First-principles data

* ScTiN2 (space group Pmmn), (010) surface, 6.6 Å film: DFT-PBE work function 2.7 eV
* orthorhombic AlB$_2$N$_3$ (100) surface (space group Imm2, orthorhombic), 4.1 Å film: HSEsol computed smallest direct gap 2.521 eV
* orthorhombic Ba$_3$SrBi$_2$ (space group Immm, orthorhombic): vdW-DF-cx density of states within about 0.2 eV of the Fermi level 0.478 states/eV per atom
* rhombohedral scandium chloride (ScCl$_3$) (space group R-3, rhombohedral), neutral chlorine vacancy (V$_{\mathrm{Cl}}$), under +1.5% of biaxial strain in the (0001) plane, 32-atom cell, Cl-rich: DFT-PBE (remark: doubtful: it includes the strain energy of another functional's geometry) formation energy 3.6 eV
* orthorhombic barium hydride: DFT-PBEsol formation energy -0.6 eV/atom; vs experiment: formation enthalpy -179 kJ/mol (298 K)
* beta1-NiZn (110) surface (space group P4/mmm, tetragonal), 7.5 Å film: DFT (r2SCAN) work function 4.5 eV
* niobium disulfide (NbS$_2$), neutral niobium antisite on the sulfur site (Nb$_{\mathrm{S}}$) in a sheet, 36-atom cell: optB88-vdW (remark: doubtful) work function 5.3 eV
* tetragonal BSbO$_4$ (space group I-4, tetragonal), neutral boron vacancy (V$_{\mathrm{B}}$), 24-atom cell, from the pure elements: r2SCAN+D4 (remark: doubtful: it includes the strain energy of another functional's geometry) formation energy 11.0 eV
* tetragonal Sr$_2$WCrO$_6$ (space group P4/mmm, tetragonal): DFT (LDA) lattice constant a 3.890 Å, lattice constant c 7.656 Å, density 7.267 g/cm³, mean distance to the nearest neighbour 2.060 Å, mean distance from W to its 6 nearest neighbours 1.937 Å
* monoclinic Sc$_3$AlN$_4$ (space group C2/m, monoclinic), neutral aluminum vacancy (V$_{\mathrm{Al}}$), 32-atom cell: DFT-PBE mean outward shift of the defect site's first shell of neighbours 0.183 Å, largest shift of a host atom 0.191 Å
* cubic Ag$_3$Zn (111) surface (space group Pm-3m, cubic), 9.2 Å film: DFT-PBEsol surface energy 1.0 J/m2
* trigonal Mg$_2$CdZn$_3$S$_6$ (space group P3m1, trigonal), copper-for-magnesium substitution (Cu$_{\mathrm{Mg}}$) (site 2 of 2), 1 in 6: DFT-PBE (remark: doubtful: the moment doesn't fit the electron count, so bands are partly filled on this k-mesh) net spin moment of the cell 0.554 μB, largest spin moment on one atom 0.224 μB
* rhombohedral LiSbTe$_2$ (11-20) surface (space group R-3m, rhombohedral), 8.5 Å film: PET-OMAD-S (machine-learned potential) surface energy 0.3 J/m2
* Ga$_2$PAs, film with its surfaces parallel to the (100) planes, about 8 Å thick ({11-20} on the underlying hexagonal axes), with N for the outermost As: HSE06@PBE ionization energy 5.8 eV
* LiBi (space group P4/mmm), (110) surface, 9.4 Å film: r2SCAN+D3(BJ) work function 3.7 eV
* orthorhombic HfSnO$_4$ (100) surface (space group Cmmm, orthorhombic), 16.9 Å film: MS2 (remark: doubtful: it includes the strain energy of another functional's geometry) surface energy 1.2 J/m2